Calculated properties

r2SCAN meta-GGA run on an O vacancy in a stack of monoclinic HfO2(001) between Ti3AlC(001) electrodes, 6.7 Å from the electrode's outer plane at interface 2, in the monoclinic HfO2, at a site bonded to 4 Hf, 7.5×10¹³ per cm² (remark: one site in one model; not checked against measurements) finished: defect formation energy at the electrode Fermi level, referenced to O₂ molecules = 6.70 eV, O scavenging energy with the electrode interior taking up this site's O interstitially (negative = energy gain) = 2.54 eV, energy change on transferring O from this site to a pre-existing C vacancy in the gate metal (negative if favorable) = 1.08 eV, interface segregation energy of O from this site, nearer interface (negative if favourable) = 1.31 eV